Compound & System & Theory & Remark & Result \\
\hline
non-crystalline Ta$_2$O$_5$ confined between the (001) faces of two TiN electrodes & Ti atom (bonded to 5 N at 2.02 to 2.22 Å; in the electrode's outer plane) in a stack & r²SCAN ΔSCF & atoms' shifts narrowly missed their lab check; one small model of the interface & core-level Ti 2p3/2 binding energy (from the Fermi level, calibrated to one measured line) 455.18 eV; core-level Ti 2p binding-energy shift (relative to the mean line inside the electrode) 0.06 eV \\
bare (001) surface of C54-TiSi$_2$ & surface Ti atom (bonded to H and 8 Si, and to C and Pt of the adsorbate; level with the adsorbate-free surface's top heavy atom) beside reacted Pt(MeCp)Me3 (split into C3H9Pt (on Si and Ti) and C6H7 (on Ti)), 0.64 nm⁻² coverage & RPBE ΔSCF on r²SCAN+rVV10 geometries & its lab check passed, but had no case like this; the thin slab distorts; the surface is metastable, as it has a lower form; its calibration, in a metal, may not carry over; other products may be lower & core-level Ti 2p3/2 binding energy (from the Fermi level, calibrated to one measured line) 453.95 eV \\
clean TiN(100) slab & surface Ti atom (bonded to 5 N, and to N of the adsorbate; level with the adsorbate-free surface's top heavy atom; one of 3 alike) beside intact adsorbed Ta(NMe2)5, 0.86 nm⁻² coverage & RPBE ΔSCF on r²SCAN+rVV10 geometries & its lab check passed, but had no case like this; its calibration, in a metal, may not carry over & core-level Ti 2p3/2 binding energy (from the Fermi level, calibrated to one measured line) 454.90 eV \\
amorphous ZrO2 between TiN(001) electrodes & Ti atom (bonded to 5 N at 2.04 to 2.14 Å; in the electrode's outer plane) in a stack & PBEsol ΔSCF on r²SCAN geometries & atoms' shifts narrowly missed their lab check; one small model of the interface; the stack has a lower, rebuilt form & core-level Ti 2p3/2 binding energy (from the Fermi level, calibrated to one measured line) 455.42 eV; core-level Ti 2p binding-energy shift (relative to the mean line inside the electrode) -0.15 eV; initial-state part of the Ti 2p shift (relative to the mean line inside the electrode) -0.21 eV; final-state (screening) part of the Ti 2p shift (relative to the mean line inside the electrode) 0.06 eV \\
clean anatase TiO$_2$(101) & surface Ti atom (bonded to 5 O, and to Br of the adsorbate; 0.5 Å below the adsorbate-free surface's top heavy atom) beside reacted HBr (split into Br (on Ti) and H (on O)), 0.86 nm⁻² coverage & PBEsol ΔSCF on r²SCAN+rVV10 geometries & its lab check passed, but had no case like this; its calibration, in a metal, may not carry over; other products may be lower; less sure for a transition metal in a compound & core-level Ti 2p3/2 binding energy (from the vacuum level of the adsorbate-free surface, calibrated to one measured line) 462.90 eV \\
adsorbate-free W (110) facet & Ti atom (in Cl2Ti; bonded to 2 Cl, and to 4 W of the surface) of reacted TiCl4 (split into Cl2Ti (on W) and 2 × Cl (on W)), 0.88 nm⁻² coverage & r²SCAN ΔSCF on r²SCAN+rVV10 geometries & its lab check passed, but had no case like this; its calibration, in a metal, may not carry over; other products may be lower; less sure for a transition metal in a compound & core-level Ti 2p3/2 binding energy (from the Fermi level, calibrated to one measured line) 454.14 eV \\
amorphous HfO$_2$ sandwiched between TiN(001) electrodes with 5.2 additional O atoms/nm² & Ti atom (bonded to 5 N at 2.05 to 2.13 Å; 2.2 Å from the defect's centre; 2.0 Å into the electrode from the electrode's outer plane) at an N vacancy (4.3 Å into the electrode from the electrode's outer plane) in a stack & r²SCAN ΔSCF & atoms' shifts narrowly missed their lab check; one small model of the interface; the stack has a lower, rebuilt form; includes a wider rearrangement of the stack & core-level Ti 2p3/2 binding energy (from the Fermi level, calibrated to one measured line) 454.83 eV; core-level Ti 2p binding-energy shift (relative to the mean line inside the electrode without the defect) -0.22 eV \\
adsorbate-free Mo (110) facet & Ti atom (in Cl3Ti; bonded to 3 Cl, and to 3 Mo of the surface) of the adsorbed product of the step TiCl4 → TiCl3* + Cl*, 0.89 nm⁻² coverage & RPBE ΔSCF on r²SCAN+rVV10 geometries & its lab check passed, but had no case like this; its calibration, in a metal, may not carry over; the product may have lower forms; less sure for a transition metal in a compound & core-level Ti 2p3/2 binding energy (from the Fermi level, calibrated to one measured line) 454.11 eV \\
Ir(111) slab with a p(2×2) array of O adatoms in threefold fcc positions (¼ monolayer) & Ti atom (bonded to 4 Cl, and to O of the surface) of intact adsorbed TiCl4, 0.98 nm⁻² coverage & RPBE ΔSCF on r²SCAN+rVV10 geometries & its lab check passed, but had no case like this; its calibration, in a metal, may not carry over; less sure for a transition metal in a compound & core-level Ti 2p3/2 binding energy (from the Fermi level, calibrated to one measured line) 455.63 eV \\
amorphous HfO2 between Ti3AlC(001) electrodes & Ti atom (bonded to 1 O at 1.99 Å, 1 C at 2.10 Å and 3 Al at 2.75 to 3.11 Å; in the electrode's outer plane) in a stack & r²SCAN ΔSCF & atoms' shifts narrowly missed their lab check; one small model of the interface; the stack's own moments are left out & core-level Ti 2p3/2 binding energy (from the Fermi level, calibrated to one measured line) 454.76 eV; core-level Ti 2p binding-energy shift (relative to the mean line inside the electrode) 0.53 eV \\
SiO$_2$ (amorphous, 4.1 surface OH per nm²) & Ti atom (bonded to 4 F, and to 2 O of the surface) of intact adsorbed TiF4, 0.69 nm⁻² coverage & r²SCAN ΔSCF on r²SCAN+rVV10 geometries & its lab check passed, but had no case like this; one small patch, and a learned potential made the glass; the surface is metastable, as it has a lower form; its calibration, in a metal, may not carry over; less sure, as electrons probably drifted into a level that the hole pulls down; less sure for a transition metal in a compound & core-level Ti 2p3/2 binding energy (from the vacuum level of the adsorbate-free surface, calibrated to one measured line) 465.51 eV \\
orthorhombic Hf0.5Zr0.5O2 between TiN(111) electrodes with 5.6 more O per nm² & Ti atom (bonded to 3 N at 1.98 to 2.09 Å, 2 O at 2.17 to 2.18 Å and 1 Cl at 2.43 Å; bonded to the added Cl; in the electrode's outer plane that the polarization points away from) at Cl on O's site (1.6 Å into the orthorhombic Hf0.5Zr0.5O2 from the electrode's outer plane that the polarization points away from) in a stack & PBEsol ΔSCF on r²SCAN geometries & atoms' shifts narrowly missed their lab check; one small model of the interface; the oxide has a head-to-head domain wall & core-level Ti 2p3/2 binding energy (from the Fermi level, calibrated to one measured line) 455.17 eV; core-level Ti 2p binding-energy shift (relative to the mean line inside the electrode without the defect) -0.42 eV; initial-state part of the Ti 2p shift (relative to the mean line inside the electrode without the defect) -0.29 eV; final-state (screening) part of the Ti 2p shift (relative to the mean line inside the electrode without the defect) -0.13 eV \\
amorphous InGaZnO4 with 6.9 OH per nm² & Ti atom (bonded to 4 N, and to O of the surface) of intact adsorbed Ti(NMe2)4, coverage 0.86 per nm² & HSE06 ΔSCF on r²SCAN+rVV10 geometries & its lab check passed, but had no case like this; one small patch, and a learned potential made the glass; the surface is metastable, as it has a lower form; its calibration, in a metal, may not carry over; less sure for a transition metal in a compound & core-level Ti 2p3/2 binding energy (from the vacuum level of the adsorbate-free surface, calibrated to one measured line) 460.76 eV \\
pristine NiSi(010) in the Pnma setting with b as the smallest lattice parameter & Ti atom (bonded to 4 Cl, and to Si of the surface) of intact adsorbed TiCl4, 0.89 nm⁻² coverage & PBEsol ΔSCF on r²SCAN+rVV10 geometries & its lab check passed, but had no case like this; the thin slab distorts; the surface is metastable, as it has a lower form; may be in another magnetic state; its calibration, in a metal, may not carry over; at best metastable, as a reacted form is lower; less sure for a transition metal in a compound & core-level Ti 2p3/2 binding energy (from the Fermi level, calibrated to one measured line) 454.28 eV \\
adsorbate-free Cu (111) facet & Ti atom (bonded to 4 Br, and to 3 Cu of the surface) of intact adsorbed TiBr4, 1.14 nm⁻² coverage & r²SCAN ΔSCF on r²SCAN+rVV10 geometries & its lab check passed, but had no case like this; its calibration, in a metal, may not carry over; less sure for a transition metal in a compound & core-level Ti 2p3/2 binding energy (from the Fermi level, calibrated to one measured line) 454.90 eV \\
amorphous SiO$_2$ sandwiched between TiN(001) electrodes with 1.7 additional O atoms/nm² & mean line of the regular Ti atoms inside the electrode in a stack & LAK ΔSCF on r²SCAN geometries & one small model of the interface & core-level Ti 2p3/2 binding energy (from the Fermi level, calibrated to one measured line) 454.97 eV \\
amorphous Al$_2$O$_3$ sandwiched between TiN(001) electrodes with 5.2 additional O atoms/nm² & Ti atom (bonded to 4 N at 2.02 to 2.15 Å and 2 O at 2.03 to 2.22 Å; 2.2 Å from the defect's centre; in the electrode's outer plane) at an N vacancy (in the electrode's outer plane) in a stack & LAK ΔSCF on r²SCAN geometries & atoms' shifts narrowly missed their lab check; one small model of the interface; the stack has a lower, rebuilt form; includes a wider rearrangement of the stack; atoms move off their sites & core-level Ti 2p3/2 binding energy (from the Fermi level, calibrated to one measured line) 455.74 eV; core-level Ti 2p binding-energy shift (relative to the mean line inside the electrode without the defect) 0.83 eV \\
H/Ru(0001) (1 ML, fcc hollow) & Ti atom (in C8H25N4Ti, which has no bond to the surface; bonded to 4 N) of reacted Ti(NMe2)4 (turned into C8H25N4Ti (with H from the slab, with no bond to the surface)), 0.99 nm⁻² coverage & r²SCAN ΔSCF on r²SCAN+rVV10 geometries & its lab check passed, but had no case like this; its calibration, in a metal, may not carry over; other products may be lower; a charge-transfer final state, so the main line may lie higher; less sure for a transition metal in a compound & core-level Ti 2p3/2 binding energy (from the Fermi level, calibrated to one measured line) 455.63 eV \\